Calculated properties

gaseous Ru(allyl), name: (allyl)ruthenium / binary-encounter-Bethe (BEB) theory on G0W0 levels//ωB97X-D3(BJ) (remark: not checked against measurements) / electron-impact TICS at 8 eV: 0.480 Å² / electron-impact TICS at 10 eV: 1.87 Å² / electron-impact TICS at 12 eV: 3.48 Å² / electron-impact TICS at 15 eV: 5.89 Å² / electron-impact TICS at 20 eV: 9.52 Å² / electron-impact TICS at 30 eV: 14.1 Å²
gaseous SiCl, name: chlorosilylidyne radical / binary-encounter-Bethe (BEB) theory on G0W0 levels//ωB97X-D3(BJ) (remark: not checked against measurements) / electron-impact TICS at 8 eV: 0.0912 Å² / electron-impact TICS at 10 eV: 0.502 Å² / electron-impact TICS at 12 eV: 0.902 Å² / electron-impact TICS at 15 eV: 2.10 Å² / electron-impact TICS at 20 eV: 3.98 Å² / electron-impact TICS at 30 eV: 6.16 Å²
gaseous Ni(dmap)2, name: bis(1-dimethylamino-2-propoxo)nickel / binary-encounter-Bethe (BEB) theory on G0W0 levels//ωB97X-D3(BJ) (remark: not checked against measurements) / electron-impact TICS at 8 eV: 0.127 Å² / electron-impact TICS at 10 eV: 0.955 Å² / electron-impact TICS at 12 eV: 2.33 Å² / electron-impact TICS at 15 eV: 6.14 Å² / electron-impact TICS at 20 eV: 14.8 Å² / electron-impact TICS at 30 eV: 27.9 Å²
gaseous AlCl(NMe3), name: chloro(trimethylamine)aluminium / binary-encounter-Bethe (BEB) theory on G0W0 levels//ωB97X-D3(BJ) (remark: not checked against measurements) / electron-impact TICS at 8 eV: 0.233 Å² / electron-impact TICS at 10 eV: 1.08 Å² / electron-impact TICS at 12 eV: 2.17 Å² / electron-impact TICS at 15 eV: 4.35 Å² / electron-impact TICS at 20 eV: 8.51 Å² / electron-impact TICS at 30 eV: 14.2 Å²
gaseous Mo(CO)4(NMe3), name: tetracarbonyl(trimethylamine)molybdenum / binary-encounter-Bethe (BEB) theory on G0W0 levels//ωB97X-D3(BJ) (remark: not checked against measurements) / electron-impact TICS at 8 eV: 0.361 Å² / electron-impact TICS at 10 eV: 1.61 Å² / electron-impact TICS at 12 eV: 2.82 Å² / electron-impact TICS at 15 eV: 4.86 Å² / electron-impact TICS at 20 eV: 10.9 Å² / electron-impact TICS at 30 eV: 20.0 Å²
gaseous IrCp(CO)(CNMe), name: carbonyl(cyclopentadienyl)(methyl isocyanide)iridium / binary-encounter-Bethe (BEB) theory on G0W0 levels//ωB97X-D3(BJ) (remark: not checked against measurements) / electron-impact TICS at 8 eV: 0.457 Å² / electron-impact TICS at 10 eV: 1.80 Å² / electron-impact TICS at 12 eV: 3.62 Å² / electron-impact TICS at 15 eV: 6.81 Å² / electron-impact TICS at 20 eV: 13.0 Å² / electron-impact TICS at 30 eV: 21.8 Å²
gaseous Zr(NMe2)2, name: bis(dimethylamido)zirconium / binary-encounter-Bethe (BEB) theory on G0W0 levels//ωB97X-D3(BJ) (remark: not checked against measurements; a ground state's spin is unsure; spin-contaminated) / electron-impact TICS at 8 eV: 1.63 Å² / electron-impact TICS at 10 eV: 3.22 Å² / electron-impact TICS at 12 eV: 4.86 Å² / electron-impact TICS at 15 eV: 7.43 Å² / electron-impact TICS at 20 eV: 12.4 Å² / electron-impact TICS at 30 eV: 19.0 Å²
gaseous Ta(NtBu)F, name: (tert-butylimido)fluorotantalum / binary-encounter-Bethe (BEB) theory on G0W0 levels//ωB97X-D3(BJ) (remark: not checked against measurements; spin-contaminated) / electron-impact TICS at 8 eV: 0.225 Å² / electron-impact TICS at 10 eV: 0.944 Å² / electron-impact TICS at 12 eV: 2.00 Å² / electron-impact TICS at 15 eV: 4.14 Å² / electron-impact TICS at 20 eV: 8.64 Å² / electron-impact TICS at 30 eV: 14.8 Å²
gaseous FeCp(CO), name: carbonyl(cyclopentadienyl)iron / binary-encounter-Bethe (BEB) theory on G0W0 levels//ωB97X-D3(BJ) (remark: not checked against measurements) / electron-impact TICS at 8 eV: 0.0907 Å² / electron-impact TICS at 10 eV: 0.741 Å² / electron-impact TICS at 12 eV: 1.65 Å² / electron-impact TICS at 15 eV: 3.37 Å² / electron-impact TICS at 20 eV: 7.03 Å² / electron-impact TICS at 30 eV: 12.7 Å²
gaseous Ti(C5Me5)(OMe), name: methoxo(pentamethylcyclopentadienyl)titanium / binary-encounter-Bethe (BEB) theory on G0W0 levels//ωB97X-D3(BJ) (remark: not checked against measurements) / electron-impact TICS at 8 eV: 0.486 Å² / electron-impact TICS at 10 eV: 1.77 Å² / electron-impact TICS at 12 eV: 3.41 Å² / electron-impact TICS at 15 eV: 7.01 Å² / electron-impact TICS at 20 eV: 15.1 Å² / electron-impact TICS at 30 eV: 26.3 Å²
gaseous TaCl2I, name: dichloroiodotantalum / binary-encounter-Bethe (BEB) theory on G0W0 levels//ωB97X-D3(BJ) (remark: not checked against measurements; a ground state's spin is unsure) / electron-impact TICS at 8 eV: 0.0716 Å² / electron-impact TICS at 10 eV: 0.460 Å² / electron-impact TICS at 12 eV: 1.57 Å² / electron-impact TICS at 15 eV: 4.39 Å² / electron-impact TICS at 20 eV: 8.83 Å² / electron-impact TICS at 30 eV: 14.0 Å²
gaseous LuH2, name: lutetium dihydride / binary-encounter-Bethe (BEB) theory on G0W0 levels//ωB97X-D3(BJ) (remark: not checked against measurements) / electron-impact TICS at 8 eV: 0.241 Å² / electron-impact TICS at 10 eV: 0.654 Å² / electron-impact TICS at 12 eV: 1.44 Å² / electron-impact TICS at 15 eV: 2.59 Å² / electron-impact TICS at 20 eV: 3.98 Å² / electron-impact TICS at 30 eV: 5.46 Å²
gaseous V(NH2)2, name: diamidovanadium / binary-encounter-Bethe (BEB) theory on G0W0 levels//ωB97X-D3(BJ) (remark: not checked against measurements) / electron-impact TICS at 8 eV: 0.0511 Å² / electron-impact TICS at 10 eV: 0.566 Å² / electron-impact TICS at 12 eV: 1.41 Å² / electron-impact TICS at 15 eV: 2.80 Å² / electron-impact TICS at 20 eV: 5.05 Å² / electron-impact TICS at 30 eV: 7.92 Å²
gaseous Nb(NtBu)(OH)2, name: (tert-butylimido)dihydroxoniobium / binary-encounter-Bethe (BEB) theory on G0W0 levels//ωB97X-D3(BJ) (remark: not checked against measurements) / electron-impact TICS at 8 eV: 0.102 Å² / electron-impact TICS at 10 eV: 0.565 Å² / electron-impact TICS at 12 eV: 1.38 Å² / electron-impact TICS at 15 eV: 4.00 Å² / electron-impact TICS at 20 eV: 9.18 Å² / electron-impact TICS at 30 eV: 16.3 Å²
gaseous HfH3, name: hafnium trihydride / binary-encounter-Bethe (BEB) theory on G0W0 levels//ωB97X-D3(BJ) (remark: not checked against measurements) / electron-impact TICS at 8 eV: 0.0523 Å² / electron-impact TICS at 10 eV: 0.337 Å² / electron-impact TICS at 12 eV: 1.02 Å² / electron-impact TICS at 15 eV: 2.54 Å² / electron-impact TICS at 20 eV: 4.42 Å² / electron-impact TICS at 30 eV: 6.27 Å²
gaseous InMeEt, name: ethyl(methyl)indium / binary-encounter-Bethe (BEB) theory on G0W0 levels//ωB97X-D3(BJ) (remark: not checked against measurements) / electron-impact TICS at 8 eV: 0.230 Å² / electron-impact TICS at 10 eV: 0.816 Å² / electron-impact TICS at 12 eV: 1.50 Å² / electron-impact TICS at 15 eV: 3.15 Å² / electron-impact TICS at 20 eV: 6.35 Å² / electron-impact TICS at 30 eV: 10.7 Å²
gaseous Cr(C6H6)(CO)2, name: (benzene)dicarbonylchromium / binary-encounter-Bethe (BEB) theory on Hartree-Fock orbitals with an ωB97M-V threshold (remark: not checked against measurements; a ground state's spin is unsure) / electron-impact TICS at 8 eV: 0.497 Å² / electron-impact TICS at 10 eV: 1.13 Å² / electron-impact TICS at 12 eV: 1.90 Å² / electron-impact TICS at 15 eV: 3.37 Å² / electron-impact TICS at 20 eV: 6.83 Å² / electron-impact TICS at 30 eV: 13.1 Å²
gaseous Zn(SiMe3)2, name: bis(trimethylsilyl)zinc / binary-encounter-Bethe (BEB) theory on G0W0 levels//ωB97X-D3(BJ) (remark: not checked against measurements) / electron-impact TICS at 8 eV: 0.117 Å² / electron-impact TICS at 10 eV: 0.764 Å² / electron-impact TICS at 12 eV: 2.26 Å² / electron-impact TICS at 15 eV: 5.69 Å² / electron-impact TICS at 20 eV: 13.1 Å² / electron-impact TICS at 30 eV: 22.9 Å²